First-principles data

## TiRu3O8 in Immm, O vacancy (V_O) diffusion, path: the easiest
r2SCAN on a learned potential's paths results
Em: 1.74 eV

## ordered Hf0.5Zr0.5O2 in Pc, La-Si pair (La_Hf–Si_Hf), long-range-ordered alloy
HSE06 results
remark: the host may rearrange around La_Hf–Si_Hf(+2); shallow levels aren't counted
most positive stable charge state: 2 e

## orthorhombic GeS, Ge-on-S antisite defect
HSE06 results
remark: further charges may be stable
ε(0/2+) − Ev: 0.37 eV
Ec − ε(0/2+): 1.32 eV
ε(2−/0) − Ev: 0.77 eV
Ec − ε(2−/0): 0.92 eV

## c-In2O3, C-Zr pair (C_O–Zr_In)
r2SCAN results
remark: C_O–Zr_In(+2) has rearranged away from the named sites
metastable ε(2+/3+) − Ev: 1.20 eV
metastable ε(+/2+) − Ev: 1.76 eV